Calculated properties

Task: estimate the r2SCAN+rVV10 result for the reaction Al(CH3)3(g) + NH2* → NH(Al(CH3)2)* + CH4(g) (exchange with a surface group; the two bonds swap partners) at a surface In atom on otherwise bare InN(10-10) (neighbouring N site occupied by H, cell area 1.61 nm²) (remark: the surface rearranged as it relaxed).
Answer: R(Al-N) in the transition-state geometry, new bond 3.14 Å, R(C-H) in the transition-state geometry, new bond 1.28 Å, d(Al–C) at the TS (bond cleaved) 2.26 Å, d(N–H) at the TS (bond cleaved) 1.52 Å and lower bound on the imaginary frequency of the transition state 899 cm^-1